Simulation summary

According to rev-vdW-DF2, the (110) face of Al$_{5}$CuIr$_{4}$ [P4/mmm, #123] (film 8.4 angstroms in thickness) has a computed band-gap energy of 0.00 eV.
At the DFT-r2SCAN level, the (110) face of AuPd$_{2}$Fe [P4/mmm, #123] (film 7.8 angstroms in thickness) shows a computed band-gap energy of 0.00 eV.